In₂S₉Sb₄ (#165) / HSE06+D3 / net moment 0.00 μB per atom